Within r2SCAN+rVV10, Co₂FeGa (space group Fm-3m) is found to have a magnetization M of 1.28 μB per atom. Measurements on Co2FeGa (Fm-3m) find a saturation moment per atom of 1.29 μB. The neutral point defect Brᵢ in Br₆Cs₂MnSr (space group P-3m1) (30 atoms per supercell, pure elements as reference) was studied in GGA-PBEsol, where its formation energy E_f equals -0.40 eV.